Calculated properties

Q: What does r2SCAN meta-GGA give for KNiMoO4F (C2/c)?
A: The theoretical density is 3.99 g/cc, the energy above the convex hull of competing phases is 10 meV atom⁻¹ and the cohesive energy Ec is 5.06 eV/atom.

Task: estimate the r2SCAN meta-GGA result for ZnScO2 (R-3m).
Answer: theoretical density 4.85 g/cc, energy above the convex hull of competing phases 216 meV atom⁻¹ and cohesive energy Ec 5.40 eV/atom

Q: What does r2SCAN meta-GGA give for NiCoS4 (P2_1/c)?
A: The enthalpy of formation is -0.44 eV/atom.

Q: What does r2SCAN meta-GGA give for the (10-10) surface of Cr2GeB (P63/mmc)?
A: The surface energy per unit area is 1.65 J/m2.

Task: estimate the r2SCAN+U result for CrMoF6 (R-3).
Answer: enthalpy of formation -2.92 eV/atom

Q: What does r2SCAN meta-GGA give for Fe3Pd3Pt2 (C222)?
A: The shear modulus is 79 GPa and the Young modulus is 211 GPa.

Q: What does the RPA on the bulk modulus (on r2SCAN's orbitals) give for Nb6BiSb (Pm-3)?
A: The B0 (RPA) is 175 GPa.

Q: What does r2SCAN meta-GGA give for Ca3RuO5 (Cc)?
A: The net magnetic moment μ is 0.00 μ_B/atom.

Task: estimate the r2SCAN+rVV10 result for Ti2SiO6 (I-4).
Answer: theoretical density 3.19 g/cc, energy above the convex hull of competing phases 46 meV atom⁻¹ and cohesive energy Ec 6.75 eV/atom

Task: estimate the r2SCAN+rVV10 result for Be(NO3)F (R3).
Answer: theoretical density 1.58 g/cc and cohesive energy Ec 4.52 eV/atom

Q: What does r2SCAN meta-GGA give for In2NbO5 (P2_1/c)?
A: The net magnetic moment μ is 0.00 μ_B/atom.

Q: What does r2SCAN+U give for V2(PO4)F (I4_1/amd)?
A: The bulk modulus is 139 GPa.